Computed values

CuGaGeS4 (I-4), n-type conduction / r2SCAN with spin–orbit coupling / S (900 K, doping 1e+18 cm⁻³): -657 uV/K / S (900 K, doping 1e+19 cm⁻³): -459 uV/K / S (900 K, doping 1e+20 cm⁻³): -270 uV/K / S (900 K, doping 1e+21 cm⁻³): -122 uV/K